* monoclinic hafnium(IV) oxide (P2₁/c), Zr_Hf-Y_Hf complex, charge +1, spin 1, about C1 symmetry: r2SCAN on HSE06 geometries total spin-up minus spin-down population of the Hf atoms -0.07 electrons, total spin-up minus spin-down population of the O atoms 2.08 electrons, total spin-up minus spin-down population of the Y atoms -0.01 electrons, total spin-up minus spin-down population of the Zr atoms 0.00 electrons
* HfZrO4 (Pc), Pt on Hf's site, polar orthorhombic phase, Hf and Zr in alternate (001) planes, charge -1, spin 1/2, about C1 symmetry: DD-PBE0 on HSE06 geometries total spin-up minus spin-down population of the Hf atoms 0.00 electrons, total spin-up minus spin-down population of the O atoms 0.34 electrons, total spin-up minus spin-down population of the Pt atoms 0.66 electrons, total spin-up minus spin-down population of the Zr atoms 0.01 electrons